Calculated properties

r²SCAN+rVV10 gives a PdCoO2(0001) [R-3m]/PtP2(100) [Pa-3] stack (remark: this method failed a lab check: work of separation) a work of separation (WoS) of 4.09 J m⁻².

r²SCAN+rVV10 predicts that a Bi2Te3(0001) [R-3m]/LaSeF(0001) [P63/mmc] stack has a work of separation (WoS) of 0.232 J m⁻², a minimum interfacial distance of 3.19 Å and an interface dipole barrier of -0.0406 eV.

r²SCAN+rVV10 gives a SrWO4(101) [I41/a]/CuGaSe2(101) [I-42d] stack a work of separation (WoS) of 0.671 J m⁻², a minimum interfacial distance of 1.98 Å and an interface dipole barrier of -2.36 eV.

r²SCAN+rVV10 predicts that R3m InSe(0001) on Fm-3m Cs2TeCl6(110) has a work of separation (WoS) of 0.130 J m⁻², a minimum interfacial distance of 3.38 Å and an interface dipole barrier of 0.0186 eV.